First-principles data

## clean RuAl(110), surface Ru atom (bonded to 6 Al and 4 Ru, and to N and Sn of the adsorbate; 0.2 Å above the adsorbate-free surface's top heavy atom; one of 2 alike) beside intact adsorbed Sn(NMe2)4, coverage 1.00 per nm²
PBEsol ΔSCF on r²SCAN+rVV10 geometries results
remark: its lab check passed, but had no case like this; partly dissociated, with a bond stretched by over 18%; at best metastable, as a reacted form is lower
Ru 3d5/2 chemical shift referenced to the substrate's own Ru 3d5/2 line: 0.43 eV